{"formula": "amorphous InGaZnO4 with 6.9 OH per nm²", "case": "band of the bend of OH bonded to Al (one mode per cell) at the reacting site after the step O-AlMe(OiPr)* + H2O → O-Al(OH)(OiPr)* + CH4 (earlier: AlMe2(OiPr) monomer binds at O-H and loses Me as CH4), 1.2 nm² cell", "xc": "PBEsol", "remark": "not checked against measurements; one small patch, and a learned potential made the glass; the product may have lower forms; rough, from few k-points", "in-plane IR intensity per cell (x + y) [km/mol]": 5.1}